DFT results

When a surface O atom (bonded to H and 2 Ti; level with the adsorbate-free surface's top heavy atom) beside reacted hexafluoroacetylacetone (enol) (split into C5HF6O2 (on Ti) and H (on O)) on clean rutile-TiO2(110) slab (θ = 0.87 nm⁻²) is calculated with r2SCAN on r2SCAN+rVV10 geometries (remark: other products may be lower), the Bader charge on O in the ground state is -1.27 e and the Bader charge on O in the core-hole state, including the charge of the hole is -0.80 e. When Sb in place of one Ti atom 3.8 Å below the Si/Ti-terminated Ti5Si3(0001) surface is calculated with r2SCAN+rVV10 on rescaled rev-vdW-DF2 geometries (remark: the same calculation in rev-vdW-DF2 missed its lab check on pure metals; the slab may have a lower magnetic state), the ΔE_sub (Sb from SbH3(g) − 3/2 H2(g), Ti to Ti(s)) is 2.02 eV. When S trapped at a vacancy of Si in TiSi (space group Pnma) (S next to 7 Ti and 2 Si, including the vacancy's formation, S taken from H2S with release of H2, removed Si referred to the pure element) is calculated with DFT (r2SCAN) (remark: not checked against measurements), the dissolution energy neglecting zero-point vibrations is 0.54 eV and the ZPE-corrected solution energy is 0.45 eV. When an O atom (bonded to 1 Ga and 2 Zn; 2.90 Å from the defect) at interstitial H (charge +1; as a hydroxyl; nearest metals Zn at 2.3 Å, Ga at 2.5 Å, Ga at 2.6 Å, Zn at 2.7 Å and Ga at 3.1 Å) in amorphous indium gallium zinc oxide with an atomic ratio of In:Ga:Zn = 1:3:6 is calculated with HSE06 on r2SCAN geometries (remark: such values missed their lab check; a learned potential made the glass), the ¹⁷O quadrupolar coupling constant C_Q is 4.77 MHz. We ran r2SCAN+rVV10 + transition-state theory with a kT/h prefactor on Si_2O≡Si dangling bond near the Si(001)/Al2O3 interface (0.6 Å into the Si from interface 2, the lower (001) face of Si against Al2O3, total charge 0, reaction: Si-H + HF → Si-F + H2) (remark: one path at one site in one model; r2SCAN's zero-point terms may not suit the hybrids; not checked against measurements) and found that its log10 of the zero-point-energy-corrected forward reaction frequency in Hz (s⁻¹) at 125 °C is 7.3, its log10 of the zero-point-energy-corrected forward reaction frequency in Hz (s⁻¹) at 400 °C is 9.8, its log10(k_rev/s⁻¹) with zero-point energy correction at 125 °C is -9.1 and its log10(k_rev/s⁻¹) with zero-point energy correction at 400 °C is 0.1. When InSb (F-43m) with Cd replacing 6.25% of the In atoms (9.0×10²⁰ cm⁻³) (periodic doping, neutral charge state, lattice vectors held at pristine r2SCAN+rVV10 values, SOC off) is calculated with HSE06 on r2SCAN geometries (remark: not checked against measurements), the depth of E_F below the valence-band edge for rigid undoped-host bands with the same hole count is 0.313 eV and the DOS at the Fermi level in the rigid-band approximation (undoped host, same hole density) is 4.7e+21 per eV per cm³. When the ligand transfer F* + CH3COOH → CH3COO* + HF, which hands CH3COO to a top Hf atom (originally bonded to 5 F and 3 O) on fluorinated monoclinic HfO2(-111), with 18.3 F per nm² (1.31 nm² cell) is calculated with rev-vdW-DF2//r2SCAN+rVV10 (remark: not checked against measurements; the starting site has a lower form; the surface is metastable, as it has a lower form), the binding energy of the reactant on the surface before reaction (negative if bound) is -1.23 eV. We ran DFT (r2SCAN) on a Zn atom (bonded to 4 O; 3.38 Å from the defect) at an O vacancy holding two H (charge +2; as one H on metal and a hydroxyl; the missing O was bonded to 2 In and 1 Ga; nearest metals Ga at 1.8 Å, In at 2.1 Å, In at 2.5 Å, Ga at 2.9 Å and Zn at 3.1 Å) in amorphous In-Ga-Zn oxide (In:Ga:Zn = 2:3:1) (remark: such values missed their lab check; a learned potential made the glass) and found that its ⁶⁷Zn C_Q is 9.7 MHz and its EFG asymmetry parameter η is 0.72. When substitutional Li on the Ru site in amorphous Ru37Ta37N26 (averaged over the different sites) is calculated with RPBE on r2SCAN geometries (remark: not checked against measurements; a learned potential made the glass; only 1 site gave a value; sites were chosen for an easy hop of the host's atom), the energy gained on bringing a Ru vacancy from far away to a neighbouring site is 0.32 eV. When Al on Ga's site next to Li on Ga's site in beta-Ga2O3 (space group C2/m) (charge +1, spin 3/2, on the Ga site with 4 O at a mean 1.84 Å and the Ga site with 6 O at a mean 2.00 Å, about C1 symmetry, nucleus: Ga with 4 O at 1.82 to 1.89 Å, 3.64 Å from the atom with the most spin) is calculated with PBEsol on HSE06 geometries (remark: the ground state is unsure), the integrated spin magnetization in the atom's Voronoi volume is -0.004 electrons. We ran optB88-vdW//rev-vdW-DF2 on the reaction Cu(cyclo[CH2CH2CHCHCH2CHCHCH])(hfac)* → Cu(hfac)* + cyclo[CH2CH2CHCHCH2CHCHCH]* on Al/Cu-terminated η2-CuAl(001) (axes b < c < a) (hfac: hexafluoroacetylacetonate) (remark: the same calculation in rev-vdW-DF2 missed its lab check; close to its periodic image, so may depend on the cell's size; no saddle, and the path may rise further) and found that its proposed-path barrier height above the adsorbed initial state is 0.19 eV. We ran hybrid DFT (HSE06) on an O atom (bonded to 1 Al at 1.82 Å and 2 In at 2.09 to 2.28 Å; bonded to the added Al; 3.2 Å into the amorphous In2O3 from the interface) at Al on In's site with added H (charge +3; 4.1 Å into the amorphous In2O3 from the interface) in a stack of amorphous HfO2 on amorphous In2O3 (remark: one small model of the interface; includes a wider rearrangement of the stack) and found that its ground-state intrinsic atomic orbital (IAO) charge on the oxygen atom is -0.88 e. When Mg on In's site next to Zr on In's site in bixbyite In2O3 (space group Ia-3) (charge +1, spin 1/2, on the In site with 6 O at a mean 2.18 Å and the In site with 6 O at a mean 2.19 Å, about C1 symmetry, nucleus: O with 4 In at 2.13 to 2.32 Å, 2.66 Å from the atom with the most spin) is calculated with r2SCAN on HSE06 geometries, the e²qQ/h for ¹⁷O is -2.06 MHz and the integrated spin magnetization in the atom's Voronoi volume is 0.154 electrons. We ran DFT (r2SCAN) on Rh on Hf's site in HfZrO4 (space group Pc) (net spin 2 μB at charge +1 and 1 μB at charge 0) (remark: such energies were too low in their lab check) and found that its classical (Franck-Condon) emission energy for radiative electron capture at charge +1 is 2.99 eV. When the point defect Pd_Ta in B-Ta2O5 (space group C2/c) is calculated with DD-RSH-CAM (remark: the carriers may be the host's own; a charge may not be stable; a further charge may be stable), the highest thermodynamically stable charge state is 3 e. When the C_N–Si_Al center in wurtzite AlN (space group P6_3mc) (charge +1, spin 1/2, about Cs symmetry, nucleus: C with 1 Si at 1.82 Å and 3 Al at 1.99 to 2.11 Å, part of the defect and with the most spin) is calculated with r2SCAN on HSE06 geometries (remark: in a test radical the isotropic part was over 25% off the all-electron value), the A_iso(¹³C) is 69.2 MHz and the dipolar ¹³C hyperfine coupling constant T (A∥ = a_iso + 2T) is 54.6 MHz. When GaAs (F-43m) with F on 6.25% of the As sites (1.4×10²¹ cm⁻³) (host at its undoped r2SCAN lattice constants, regularly spaced neutral dopants with local mm2 symmetry, without spin-orbit effects) is calculated with HSE06 on r2SCAN geometries (remark: not checked against measurements; the host is distorted throughout the cell), the energy shift on doping of the lowest component of the split conduction band minimum is 0.178 eV, the spectral weight carried by the lowest level arising from the conduction-band-edge splitting is 57 %, the doping-induced energy shift of the second level from the bottom of the split CB edge manifold is 0.650 eV and the CB-edge spectral weight in the 2nd-lowest split level is 11 %. We ran LAK on r2SCAN geometries on a Zn atom (bonded to 4 O; 2.48 Å from the defect) at an O vacancy (charge +2; the missing O was bonded to 1 In and 3 Zn; nearest metals Zn at 2.3 Å, Zn at 2.3 Å, Zn at 2.5 Å, In at 2.5 Å and Zn at 3.1 Å) in amorphous In-Zn-O with In:Zn = 1:3 (remark: such values missed their lab check; a learned potential made the glass; includes a lasting rearrangement of the glass) and found that its ⁶⁷Zn C_Q is 39.8 MHz. We ran HSE06 on r2SCAN+rVV10 geometries on wurtzite AlN co-doped with Zn (16.7% of cation sites) and Hf (16.7% of cation sites) ((0001) film biaxially strained by 0%, one Al32Zn8Hf8N48 SQS, P reversal in 48 f.u., lowest path found, path unconstrained) and found that its calculated band gap E_g (at the transition state) is 3.03 eV. When a capacitor stack at 0 V (film: wurtzite Ga0.67Sc0.33N (0001), both electrodes: B-terminated TiB2 (0001)) (8 cation monolayers (ML), ordered zigzag-chain arrangement of the rarer cation, AlB2-type TiB2 lattice-matched to the film by strain, one domain) is calculated with RPBE on r2SCAN+rVV10 geometries (remark: the same calculation in HSE06 missed its lab check; the electrode is strained by up to 5.3%; an electrode reconstructed; an interface reacted), the conduction-band offset from the electrode Fermi level (P away from the interface) is 1.53 eV, the φ_Bn at the interface where P points from the film into the electrode is 2.41 eV, the E_F − E_V at the interface that the polarisation points away from is 1.63 eV and the p-type SBH (polarization into the interface) is 0.76 eV. When Si diffusion along the coincidence interface of Rh(111) with N-terminated TiN(111) (matched at 16:13 surface cells, rotated by 13.9°, TiN strained by -0.4% and -0.4%) is calculated with RPBE (remark: the same calculation in r2SCAN missed its lab check; an idealized interface), the E_m(Si_Rh–V_Rh) along [-101] is 1.20 eV and the E_m(Si_Rh–V_Rh) along [1-21] is 1.20 eV. We ran r2SCAN+rVV10 on the point defect Ta_i in clausthalite (PbSe) and found that its Q_Bader(Ta), q = +5 is 1.77 e and its Q_Bader(Ta), q = +4 is 1.65 e. When an ordered monolayer of the carboxylic acid C13H26O2 (R-COOH → RCOO* + H*, R = dodecyl, H* on a surface anion) on bare rutile SnO2(110) (2.33 molecules per nm², 1 per cell) is calculated with rev-vdW-DF2 (remark: this kind of calculation missed its lab check; sensitive to the slab's thickness), the monolayer height, measured from the uncoated surface's highest atom to the molecules' highest atom with H omitted is 8.1 Å. We ran PBEsol ΔSCF on r2SCAN+rVV10 geometries on a Cl atom (in a molecule with no bond to the surface; bonded to Si; one of 2 alike) of intact adsorbed SiMe2Cl2 on amorphous SiO2 with 4.1 OH per nm² (coverage 0.69 per nm²) (remark: not checked against measurements; one small patch, and a learned potential made the glass; the surface is metastable, as it has a lower form) and found that its core-level Cl 2p3/2 binding-energy shift (relative to Cl bonded to Si in gaseous SiMe2Cl2) is -0.41 eV.